DFT results

(CH3)2NNH2 adsorbed on Mo(110) | RPBE//rev-vdW-DF2 (remark: the same calculation in rev-vdW-DF2 missed its lab check on binding energies) | harmonic free energy of adsorption at 10 Pa and 200 °C 0.77 eV | harmonic free energy of adsorption at 10 Pa and 300 °C 1.05 eV | harmonic free energy of adsorption at 10 Pa and 400 °C 1.32 eV